First-principles data

Crystal  Space group  Theory  Result
tetragonal CsW8O24  P-4m2, No. 115  r²SCAN  theoretical density 6.09 g/cm^3; energy of cohesion 6.31 eV/atom; DOS(E_F) 0.247 per eV per atom
tetragonal Ba2Sr2Mn2Fe2O9  P4/mmm, No. 123  r²SCAN  theoretical density 5.78 g/cm^3; decomposition energy ΔE_d (compound minus competing phases) 70 meV atom⁻¹; energy of cohesion 5.27 eV/atom
rhombohedral LiPdF3  R3c, No. 161  BEEF-vdW  theoretical density 4.36 g/cm^3
CaAgAs  P-62m  r2SCAN+rVV10  theoretical density 5.86 g/cm^3; decomposition energy ΔE_d (compound minus competing phases) -45 meV atom⁻¹; energy of cohesion 3.72 eV/atom; DOS(E_F) 0.00 per eV per atom
cubic HfVF6  Fm-3m, No. 225  PBE  theoretical density 4.15 g/cm^3; decomposition energy ΔE_d (compound minus competing phases) -21 meV atom⁻¹; energy of cohesion 5.65 eV/atom
orthorhombic Zr2MnFe3  Pmna, No. 53  r²SCAN  theoretical density 7.41 g/cm^3; decomposition energy ΔE_d (compound minus competing phases) 8 meV atom⁻¹; energy of cohesion 4.95 eV/atom; DOS(E_F) 0.34 per eV per atom
orthorhombic GdHfRu6B4  Pmmm, No. 47  r²SCAN  theoretical density 10.63 g/cm^3; energy of cohesion 6.57 eV/atom; DOS(E_F) 0.66 per eV per atom
RbNi(SO4)2  P-3  r2SCAN+U  theoretical density 3.38 g/cm^3; decomposition energy ΔE_d (compound minus competing phases) 49 meV atom⁻¹